Simulation summary

| formula | symmetry | system | theory | ⟨dNN⟩ [Å] | thickness excluding van der Waals radii [Å] | length of lattice vector a [Å] | b-axis lattice constant [Å] |
|---|---|---|---|---|---|---|---|
| CoI₄Ni | No. 12 | two-dimensional (2D) nanosheet, 1-layer slab | rev-vdW-DF2 | 2.656 | 2.975 | 3.883 | 6.678 |